First-principles data

PBEsol run on ditungsten nitride in P6_3/mmc finished: net spin moment = 0.00 μ_B/atom